| Formula | System | Theory | Remark | Transition level above valence band of Si0.75Ge0.25 (0/-1) [eV] |
|---|---|---|---|---|
| N on Si's site with added H near the interface of SiO2 on Si0.75Ge0.25(001) strained to Si | d_int = 2.4 Å (in Si0.75Ge0.25, from interface #1) | r2SCAN | one site in one model; includes a wider rearrangement of the stack; the same calculation in HSE06 missed its lab check | 0.50 |